Calculated properties

An O atom (bonded to 1 In, 1 Ga and 2 Zn; 3.23 Å from the defect) at an O vacancy (charge 0; the missing O was bonded to 1 In and 2 Zn; nearest metals Zn at 1.9 Å, In at 1.9 Å, Zn at 2.3 Å, Ga at 2.8 Å and Ga at 3.0 Å) in amorphous InGaZnO4 (a-InGaZnO4) was studied in LAK on r2SCAN geometries (remark: such values missed their lab check; a learned potential made the glass), where its quadrupole coupling C_Q of ¹⁷O equals 3.56 MHz.